Simulation summary

r2SCAN gives wurtzite AlN with Zn on 12.5% of the cation sites and Hf on 12.5% of the cation sites (stress-free, one quasi-random Al36Zn6Hf6N48 cell) a longitudinal bulk acoustic wave velocity along the c axis, open circuit of 8.04 km/s.
r2SCAN predicts that an O atom (bonded to 1 In, 2 Ga and 1 Zn; 3.20 Å from the defect) at an O vacancy holding one H (charge +1; as H on metal; the missing O was bonded to 3 In; nearest metals In at 2.1 Å, In at 2.1 Å, In at 2.2 Å, Zn at 2.9 Å and Ga at 3.4 Å) in amorphous InGaZnO4 cooled from the melt at 3 K/ps (remark: not checked against measurements; a learned potential made the glass; without the cell's charged background, about 0.2 eV higher per unit of positive charge; with the core hole its sign may differ) has an initial-state O 1s core-level shift (CLS) from the mean O binding energy in the defect-free film of 0.30 eV and an initial-state contribution to the O 1s binding energy shift, referenced to the same atom with no defect present of 0.20 eV.
RPBE + a wind-force scattering model predicts that the jump of one matrix zirconium atom into an adjacent vacant zirconium site in Zr4Al3 (#191) (migration path within the Zr 2e sublattice, length 2.8 Å, fractional vector [0, 0, -0.52]) (remark: the same calculation in r2SCAN missed its lab check; the scattering model may not suit this case; not relaxed in its magnetic state; its sign is often wrong in transition metals) has a wind effective valence times resistivity, K, with the current parallel to the atomic jump (negative sign for a wind force along the electron flow) of -140 μΩ cm.
ωB97M-V//ωB97X-D3(BJ) gives dissociative ionization of gaseous AsOI into AsO + I⁺ + 2 e⁻ by electron impact (remark: not checked against measurements) a thermodynamic energy threshold E_thr at 0 K of 12.38 eV.
HSE06//r²SCAN+rVV10 gives initially bare Ge(100), with buckled dimers (p(2×2)), after adsorbing 3.1 H per nm² (1.28 nm² cell) (remark: r2SCAN+rVV10 missed its lab check on level shifts) a vacuum level shift relative to the unmodified surface, referenced to the electrostatic potential deep in the slab of -0.03 eV.
RPBE//rev-vdW-DF2 predicts that an adlayer of CN on Ru(0001) (1.02 nm² cell) has an average formation energy per adsorbate at a coverage of 1.0 nm⁻², relative to gas-phase CH4, NH3 and H2 of 2.30 eV, an average formation energy per adsorbate at a coverage of 2.0 nm⁻², relative to gas-phase CH4, NH3 and H2 of 2.31 eV, an average formation energy per adsorbate at a coverage of 3.9 nm⁻², relative to gas-phase CH4, NH3 and H2 of 2.36 eV, an average formation energy per adsorbate at a coverage of 4.9 nm⁻², relative to gas-phase CH4, NH3 and H2 of 2.47 eV, an average formation energy per adsorbate at a coverage of 6.9 nm⁻², relative to gas-phase CH4, NH3 and H2 of 2.64 eV and an average formation energy per adsorbate at a coverage of 7.9 nm⁻², relative to gas-phase CH4, NH3 and H2 of 2.75 eV.
transition-state theory on RPBE with rev-vdW-DF2's prefactor gives a single C adatom on bare β-Mo2N(001) (remark: the same calculation in r2SCAN+rVV10 missed its lab check on barriers) a hopping rate per path in the easiest direction at 25 °C of 5.9e-29 s⁻¹, a hopping rate per path in the easiest direction at 100 °C of 1.1e-20 s⁻¹, a hopping rate per path in the easiest direction at 250 °C of 3.3e-11 s⁻¹ and a hopping rate per path in the easiest direction at 400 °C of 5.7e-06 s⁻¹.
HSE06 on r²SCAN geometries gives an In atom (bonded to 5 O; 3.72 Å from the defect) at an O vacancy (charge +2; the missing O was bonded to 4 In; nearest metals In at 2.2 Å, In at 2.5 Å, In at 2.6 Å, In at 2.6 Å and In at 3.7 Å) in amorphous In-Ga-Zn-O (In:Ga:Zn = 10:1:1) (remark: such values missed their lab check, which had only other elements; a learned potential made the glass) a C_Q(¹¹⁵In) of 236 MHz.
ωB97M-V//ωB97X-D3(BJ) predicts that gaseous MnO2Cl (name: chlorodioxomanganese) (remark: a ground state's spin is unsure) has an anion energy change on optimisation from the neutral molecule's geometry of -0.38 eV.
HSE06 ΔSCF predicts that a Si atom (bonded to 4 O at 1.57 to 1.77 Å; 2.5 Å from the defect's centre; 5.3 Å into the amorphous SiO2 from the interface) at a Si dangling bond (backed by three O) (charge +1; 3.4 Å into the amorphous SiO2 from the interface) in a stack of SiO2 film on the Si(001) substrate (remark: atoms' shifts narrowly missed their lab check; one small model of the interface; the frozen core made Si's shifts 12% too large in test molecules; includes this model's interface dipole) has a silicon 2p core-electron binding energy relative to its average inside the Si with the defect absent of 6.00 eV.
harmonic transition-state theory on optB88-vdW//rev-vdW-DF2 gives the reaction CH3NCH* + O* → CH3NC* + OH* on Cu(111) (remark: the same calculation in rev-vdW-DF2 missed its lab check on barriers) a log10(kf/s⁻¹) at 200 °C, per site at unit coverages of 8.3, a log10(kf/s⁻¹) at 300 °C, per site at unit coverages of 9.3, a log10(kf/s⁻¹) at 400 °C, per site at unit coverages of 10.0 and a log10 of the reverse rate constant in s⁻¹ at 300 °C, per site at unit coverages of 3.5.
rev-vdW-DF2//r²SCAN+rVV10 predicts that the etch step *Pt + *Cl → PtCl(g) (the Pt is an adatom, and takes Cl from the terrace) on Pt(111) with 0.9×10¹⁴ Cl/cm² on its terrace (1.07 nm² surface cell) (remark: not checked against measurements; its electronic state is in doubt; the open-shell product is less sure) has a reaction energy to the separated products of 3.69 eV, an E_des(product) of 4.14 eV and an E_des (from the most stable adsorbed form found) of 4.37 eV.
RPBE gives S substituting for Al at the coincidence interface of Al3Sc(111) with Ti(0001) (one solute atom per 0.87 nm², matched at 1:4 surface cells, rotated by 0°, Ti strained by -1.6% and -1.6%) (remark: not checked against measurements; an idealized interface, with no sites tried inside the Ti) a lowest segregation energy, referenced to a substitutional site in bulk Al3Sc (negative values favour segregation) of -1.17 eV.
ωB97M-V/C-PCM//B3LYP-D4 gives the aqueous cleavage of the Si-N bond of SiF2-NH in the ring SiF2NH(SiH2NH)2 (a cluster model of silicon nitride) by HF (3 further explicit waters, etchant at 1 mol/L, associative path) (remark: this method missed its lab check) a Gibbs energy ΔG at 25 °C of the third intermediate (an adduct) referenced to infinitely separated reactants of -5.7 kJ mol⁻¹, a G(TS4) − G(separated reactants) for Si-N cleavage at 25 °C of 4.3 kJ mol⁻¹ and a relative free energy of the product complex (PC) at 25 °C, with the sum of the isolated reactants set to zero of -63.5 kJ mol⁻¹.
r²SCAN on r²SCAN+rVV10 geometries gives a C atom (in C4H12NSi; bonded to 3 H and N; one of 2 alike) of the adsorbed product of the step SiMe2(NMe2)2 → SiMe2(NMe2)* + NMe2* on bare TiN(100) (coverage 0.86 per nm²) (remark: the product may have lower forms; the hole is probably overscreened in this small cell) a C Bader charge (core-hole state, incl. hole charge) of -0.80 e and a Bader electrons gained by the adsorbate upon core-hole creation (overestimates the charge transfer) of 0.50.
r²SCAN on r²SCAN+rVV10 geometries predicts that reacted MeSH (split into CH3S (on Co) and H (on Co)) on clean Co(0001) (surface coverage 1.19 nm⁻²) (remark: other products may be lower) has a work function after adsorption of 3.36 eV.
PBEsol gives tetragonal (P42/nmc) ZrO2 with Mg on 3.12% of the cation sites and Nb on 6.25% of the cation sites (stress-free, one quasi-random Zr29Nb2MgO64 cell) (remark: not checked against measurements) a tr(ε∞)/3 of 5.60.
r²SCAN on r²SCAN+rVV10 geometries gives a Mo atom (bonded to O and 4 Cl, and to O of the surface) of intact adsorbed MoOCl4 on amorphous SiO2 with 4.1 OH per nm² (coverage 0.69 per nm²) (remark: one small patch, and a learned potential made the glass; the surface is metastable, as it has a lower form) an atoms-in-molecules (AIM) charge on Mo in the ground state of 2.43 e.
r2SCAN gives C54 TiSi2 (Fddd) (r2SCAN structure, axes a < b < c) a ρ₀λ product along a (constant mean free path approximation) of 10.7 ×10⁻¹⁶ Ω m², a (ρ₀λ)_b, constant mean free path of 12.1 ×10⁻¹⁶ Ω m², a c-axis ρ₀λ figure of merit in the constant-mean-free-path approximation of 13.9 ×10⁻¹⁶ Ω m² and a ρλ product (constant mean free path, from the direction-averaged conductivity) of 12.1 ×10⁻¹⁶ Ω m².
harmonic transition-state theory on rev-vdW-DF2 predicts that W(C2H4)Cl4* dissociation into WCl4* and C2H4* on W(110) (remark: this method missed its lab check on barriers) has a log10 k_fwd (s⁻¹) at 200 °C of 6.1, a log10 k_fwd (s⁻¹) at 300 °C of 7.3, a log10 k_fwd (s⁻¹) at 400 °C of 8.2 and a log10 of the reverse rate constant in s⁻¹ at 300 °C, per site at unit coverages of 3.4.
PBE0-D3(BJ) on r²SCAN+rVV10 geometries gives the reaction Si-O + HCl → Si-Cl + H-O of one molecule with one Si-O bond in amorphous carbon-doped silicon oxide (SiCOH) with a methyl/Si molar ratio of one third (represented by Si30C10O55H30) (scission of a representative 1.62 Å bond, with 4 O around the attacked silicon and 2 Si subtending 132° at the leaving oxygen) (remark: not checked against measurements; the glass is a bond-switching model) a pre-reaction complex (PRC) formation energy from the free gas molecule and the empty glass host of -0.35 eV.
r2SCAN predicts that a defect pair of an interstitial O atom and an interstitial O atom (O_i–O_i) in beta-Si3N4 (minimum-energy configuration at every charge state) (remark: not checked against measurements) has a (1-/2-) thermodynamic transition level above the valence band edge of 1.97 eV, a dε(-1/-2)/dP, referenced to the VBM of 1 meV/GPa and a d[EC − ε(-1/-2)]/dP of 14 meV/GPa.
PBEsol on r²SCAN+rVV10 geometries predicts that perovskite-phase BaTiO3 with 2 gallium substituted for titanium and 1 oxygen vacancy for every 8 formula units (stress-free P4mm structure, most stable ordering found, pseudocubic frame with a ≤ b ≤ c) (remark: not checked against measurements) has an average a-axis dynamical effective charge of barium of 2.68 e, a mean Born charge of barium in the b direction of 2.68 e, a mean barium Born dynamical charge along c of 2.94 e, an average a-axis dynamical effective charge of titanium of 6.54 e, a mean Born charge of titanium in the b direction of 6.54 e and a mean titanium Born dynamical charge along c of 5.47 e.
ωB97M-V/SMD//B3LYP-D4 gives the aqueous cleavage of the Si-N bond of Si(NH2)3-N(SiH3)2 (a cluster model of silicon nitride) by HF with acetic acid (3 further explicit waters, etchant at 1 mol/L, its parts already together, associative path) (remark: this method missed its lab check) an electronic energy of the adduct (third intermediate) referenced to the infinitely separated reactants of -141.5 kJ mol⁻¹, an electronic energy of TS4 (H transfer) relative to the separated reactants of -131.6 kJ mol⁻¹, an electronic energy of the fourth intermediate (an adduct) with respect to the isolated reactants of -145.4 kJ mol⁻¹, an electronic energy of the fifth transition state relative to the separated reactants (H transfer) of -119.0 kJ/mol, an electronic energy of adduct intermediate I5 measured from the separated-reactant limit of -143.9 kJ mol⁻¹ and an electronic energy of the sixth transition state relative to the separated reactants (Si-N breaks) of -126.3 kJ/mol.
ωB97M-V/SMD//B3LYP-D4 with no outer waters gives the aqueous conversion of [Sn(HPO4)(OH)4(H2O)]²⁻ (octahedral, singlet, ligand bound by 1 phosphoryl O, protonated at phosphoryl O) to [Sn(HPO4)(OH)4]²⁻ (octahedral, singlet, ligand bound by 2 phosphoryl O, protonated at phosphoryl O) (balanced by liquid water; ligand, in any protonation state: phosphate) (remark: not checked against measurements) a Gibbs energy change under standard-state conditions at 25 °C of 3.4 kJ mol⁻¹.
r²SCAN+rVV10 predicts that B-doped, O-deficient tetragonal HfO2 (P42/nmc) with B on 12.5% of cation sites and compensating vacancies on 3.12% of O sites (fully relaxed Hf28B4O62 supercell, one special quasi-random structure) (remark: the tetragonal cell is distorted, and is tetragonal only on average) has an effective number of nearest neighbors of B of 3.4, an average bond distance of B to its bonded neighbors of 1.465 Å, an effective number of nearest neighbors of Hf of 6.1, an average bond distance of Hf to its bonded neighbors of 2.102 Å, an effective number of nearest neighbors of O of 2.7 and an average bond distance of O to its bonded neighbors of 1.960 Å.
ωB97M-V/SMD//B3LYP-D4 predicts that the aqueous cleavage of the Si-O bond of Si(CH3)3-OSi(CH3)2(OSi(CH3)3) by OH⁻ (3 further explicit waters, etchant at 1 mol/L, associative path) (remark: this method missed its lab check; the change with temperature is unreliable) has an overall free-energy barrier ΔG‡ (80 °C, largest climb from the reactants or any earlier minimum) of 94.9 kJ mol⁻¹ and a per-bond log10 TST rate (rate in s⁻¹) for 1 M etchant at T = 80 °C of -1.2.
ωB97M-V/SMD//B3LYP-D4 predicts that aqueous Si-O scission with the H3PO4/H3O⁺ pair as the etchant (Si(OH)F2-OSiH3 cluster for SiO2) (associative reaction path, 1 M etchant as a preformed complex, 3 added explicit waters) (remark: this method missed its lab check) has an electronic energy of the post-reactive complex measured from the reactants at infinite separation of -22.5 kJ mol⁻¹.
LAK + a wind-force scattering model gives the jump of one solute Pd atom into a neighboring Nb vacancy in Nb (Im-3m) (2.86 Å jump with fractional vector 0.5, 0.5, 0.5) (remark: the same calculation in r2SCAN missed its lab check; its sign is often wrong in transition metals) a wind effective valence times resistivity, K, with the current parallel to the atomic jump (negative sign for a wind force along the electron flow) of 56 μΩ cm.
r²SCAN+rVV10 gives the reaction Cl* + H* → HCl(g) (recombinative desorption) at two neighbouring rebonded atoms at a step's foot (Ge-Cl and Ge-H) on stepped Si(001)-(2×1) with rebonded SB steps, Cl-terminated except at the reaction site (4.73 nm² surface cell) (remark: this method missed its lab check on barriers; a state with two lone dangling bonds may have a lower, spin-polarized form; the saddle may be that of another motion) a reaction barrier of 1.93 eV, an Eb,rev referenced to the adsorbed products of 0.05 eV and an overall barrier height, largest energy difference between any state and a later, higher one, counting desorption of 2.31 eV.
LAK on r²SCAN geometries gives a Zn atom (bonded to 5 O; 3.58 Å from the defect) at an O vacancy holding one H (charge +1; as H on metal; the missing O was bonded to 4 Zn; nearest metals Zn at 1.8 Å, Zn at 1.8 Å, Zn at 2.4 Å, Zn at 2.9 Å and Zn at 3.1 Å) in amorphous In-Zn-O with In:Zn = 1:5 (remark: such values missed their lab check; a learned potential made the glass) a C_Q(⁶⁷Zn) of 19.6 MHz.
r2SCAN gives an NbOI2-type monolayer of NbOI2 (at -2% biaxial strain, relaxed from a polar start) (remark: not checked against measurements; it has no polar well) a calculated band gap Eg of 0.99 eV.